Computed values

ReWCr$_{10}$ (space group P-1) by PBEsol → density of states within about 0.4 eV of the Fermi level 0.873 states/eV per atom, shear modulus (Hill average) 134.6 GPa, Young's modulus (Hill average) 350.1 GPa, highest zone-centre vibration of the computed cell 343.4 cm⁻¹, energy of mixing from WCr5 and ReCr5 in the C2/m structure -1.700 meV/atom, Poisson's ratio (Hill average) 0.301